{"compound": "clean m-HfO₂(001)", "system": "Cl atom (bonded to Hf) of intact adsorbed HfCl4, θ = 0.95 nm⁻²", "method": "PBEsol ΔSCF on r2SCAN+rVV10 geometries", "remark": "not checked against measurements; the surface is metastable, as it has a lower form; partly dissociated, with a bond stretched by over 18%; a bond of the surface opens", "Cl 2p3/2 core-level shift (CLS) from the line of Cl bound to Hf in gas-phase HfCl₄ [eV]": -2.34}